First-principles data

rev-vdW-DF2 run on B₂NSb (P6̄m2, no. 187) finished: formation energy from the elements = 1.59 eV per atom
PET-OMat-S (machine-learned potential) run on BaCoSnTe₄ (I4̄, no. 82) finished: formation energy from the elements = -0.43 eV per atom
GGA-PBEsol run on TiMo (Pm3̄m, no. 221) finished: formation energy from the elements = -0.05 eV per atom
GGA-PBE run on Pb₂PtMoCl₁₂ (C2/m, no. 12) finished: formation energy from the elements = -0.87 eV per atom
RPBE run on CaZn₃O₄ (Amm2, no. 38) finished: formation energy from the elements = -1.71 eV per atom
SevenNet-0 (machine-learned potential) run on RuNiGeSi (Pm, no. 6) finished: formation energy from the elements = -0.44 eV per atom
MACE-MPA-0 (machine-learned potential) run on MnAsS (Pnma, no. 62) (remark: not the ground state) finished: formation energy from the elements = -0.26 eV per atom
GGA-PBE run on Al₄ISe₂S (Cm, no. 8) finished: formation energy from the elements = -0.34 eV per atom
SevenNet-l3i5 (machine-learned potential) run on Mg₃ZnO₄ (Imma, no. 74) finished: formation energy from the elements = -2.35 eV per atom
PET-OMAD-S (machine-learned potential) run on Li₂PtIn (F4̄3m, no. 216) finished: formation energy from the elements = -0.55 eV per atom
GGA-PBEsol run on NbAs (Fm3̄m, no. 225) finished: formation energy from the elements = -0.29 eV per atom
MACE-MPA-0 (machine-learned potential) run on Pb₄SSe₂Te (Cm, no. 8) finished: formation energy from the elements = -0.52 eV per atom